Calculated properties

Si4O5N2/Si(001), Si dangling bond (backed by three Si, a model of the Pb1 centre) with Al in place of the Si near the interface, 1.1 Å from interface 2 on the Si side / r²SCAN (remark: one site in one model; the same calculation in HSE06 missed its lab check) / +2/0 trap level above the silicon valence band edge 0.12 eV
interstitial B near the interface of HfO2/SiO2 on Si(001) (model 2), 0.0 Å into the amorphous SiO2 from interface 3, the second interface of SiO2 with HfO2, bonded to 2 O at charge +3, bonded to 2 Hf + 1 O at charge -1 / HSE06 (remark: one site in one model; one charge is only metastable; a lower electronic state wasn't relaxed; a little of the charge lies in the stack's own bands; has a partly filled orbital; this method missed its lab check) / 0/-1 trap level above the silicon valence band edge 1.55 eV / E_CBM(Si) − ε(0/-1) -0.42 eV / (0/-1) charge transition level above the VBM of amorphous HfO2 4.29 eV / E_C − E_t (0/-1, a-HfO2) 1.26 eV / (0/-1) charge transition level above the VBM of amorphous SiO2 5.13 eV / E_C − E_t (0/-1, a-SiO2) 2.34 eV
SiO2/Si(110) interface with a nearby oxygen vacancy, a-SiO2 side, 2.4 Å from interface 1, site with 2 Si nearest neighbors / HSE06 (remark: one site in one model; one charge is only metastable; not converged with the cell's size; this method missed its lab check) / +2/0 trap level above the silicon valence band edge -0.92 eV / E_CBM(Si) − ε(+2/0) 2.05 eV / (+2/0) charge transition level above the VBM of amorphous SiO2 2.61 eV / E_C − E_t (+2/0, a-SiO2) 4.86 eV
S-substituted two-Si-backed N dangling bond in the interface region of Si3N4 on Si(001), 0.4 Å from interface 1 on the amorphous Si3N4 side / HSE06 (remark: one site in one model; one charge is only metastable; the glass itself may hold the carrier; its depth differs with its charge; this method missed its lab check) / +2/0 trap level above the silicon valence band edge -0.96 eV
interstitial O near the interface of Si2N2O on Si(001), 1.8 Å into the Si from interface 2, bonded to 2 Si at charge 0, bonded to 2 Si at charge -2 / TASK (remark: one site in one model; one charge is only metastable; the same calculation in HSE06 missed its lab check) / 0/-1 trap level above the silicon valence band edge 3.56 eV / 0/-2 trap level above the silicon valence band edge 2.03 eV
Hf on Si's site near the interface of HfO2 on Si(001), 1.3 Å into the Si from interface 2, the lower (001) face of Si against HfO2, at a site bonded to 4 Si / HSE06 (remark: one site in one model; includes a wider rearrangement of the stack) / 0/-2 trap level above the silicon valence band edge 1.11 eV / E_CBM(Si) − ε(0/-2) 0.02 eV / (0/-2) charge transition level above the VBM of amorphous HfO2 3.96 eV / E_C − E_t (0/-2, a-HfO2) 1.59 eV
interstitial O near the interface of ZrO2/SiO2 on Si(001), 0.2 Å into the amorphous SiO2 from interface 3, the second interface of SiO2 with ZrO2, bonded to 1 O + 2 Zr at charge 0, bonded to 2 Zr at charge -2 / HISS (remark: one site in one model; a metastable level in HSE06; the defect moves or rebonds away from this site; not converged with the cell's size; its depth differs with its charge; the same calculation in HSE06 missed its lab check) / 0/-1 trap level above the silicon valence band edge 0.03 eV
O vacancy complexed with added chlorine near the interface of an Al2O3 film with its Si(001) substrate, a-Al2O3 region, 0.2 Å from interface 1 (top face of Si(001) facing Al2O3) / HISS (remark: one site in one model; a metastable level in HSE06; the same calculation in HSE06 missed its lab check) / 0/-1 trap level above the silicon valence band edge 1.16 eV
an O vacancy near the interface of Hf0.5Zr0.5O2/SiO2 on Si(001), 3.6 Å into the amorphous Hf0.5Zr0.5O2 from interface 2, the first interface of SiO2 with Hf0.5Zr0.5O2, at a site bonded to 1 Hf + 3 Zr / HSE06 (remark: one site in one model; one charge is only metastable; the glass itself may hold the carrier; the defect moves or rebonds away from this site; not converged with the cell's size; a lower structure may be missing; this method missed its lab check) / +2/0 trap level above the silicon valence band edge 1.14 eV / E_CBM(Si) − ε(+2/0) -0.01 eV / (+2/0) charge transition level above the VBM of amorphous SiO2 4.61 eV / E_C − E_t (+2/0, a-SiO2) 2.86 eV / (+2/0) charge transition level above the VBM of amorphous Hf0.5Zr0.5O2 4.30 eV / E_C − E_t (+2/0, a-Hf0.5Zr0.5O2) 1.01 eV